Calculated properties

| formula | system | theory | remark | shortest interatomic distance from Ir [Å] |
|---|---|---|---|---|
| an extra Ir atom in phosphosilicate glass with one P to eight Si | charge +1, mean over cells' lowest sites | DFT-r2SCAN | this method missed its lab check; the glass is a bond-switching model | 1.96 |